First-principles data

[DFT (r2SCAN)] Al₃O₃N (R3̄m), Zn interstitial: voltage for one added Zn atom = -4.30 V, volume that one added Zn atom takes up = 21.4 Å³, change of the cell's net moment with one Zn atom added = 0.00 μB
[DFT (r2SCAN)] Ti₈ON₃ (C2/m), Zn interstitial: voltage for one added Zn atom = -1.25 V, volume that one added Zn atom takes up = 15.4 Å³, change of the cell's net moment with one Zn atom added = 0.00 μB
[DFT (r2SCAN)] SrNb4O6 (P4/mmm), interstitial Zn (remark: with one Nb atom pushed out of its site): voltage for one added Zn atom = -1.91 V, volume that one added Zn atom takes up = 7.7 Å³
[DFT (r2SCAN)] Pt₁₃B₂ (P1̄), Zn interstitial: voltage for one added Zn atom = -0.49 V, volume that one added Zn atom takes up = 1.1 Å³, change of the cell's net moment with one Zn atom added = 0.00 μB
[DFT (r2SCAN)] SrLaNi₈B₂ (P6/mmm), Zn interstitial (remark: with one Ni atom pushed out of its site): voltage for one added Zn atom = -0.41 V, volume that one added Zn atom takes up = 18.5 Å³
[DFT (r2SCAN)] Ga₂MoO₆ (P4₂/mnm), Zn interstitial: voltage for one added Zn atom = 0.33 V, volume that one added Zn atom takes up = 18.8 Å³, change of the cell's net moment with one Zn atom added = 2 μB